We ran r²SCAN on an In atom (bonded to 5 O; 3.43 Å from the defect) at interstitial H (charge +1; as a hydroxyl; nearest metals In at 2.4 Å, In at 2.6 Å, Ga at 2.9 Å, Ga at 3.0 Å and Zn at 3.2 Å) in amorphous InGaZnO4 of low density (5.24 g/cm³) (remark: such values missed their lab check, which had only other elements; a learned potential made the glass) and found that its quadrupole coupling C_Q of ¹¹⁵In is -134 MHz and its field-gradient asymmetry η is 0.85.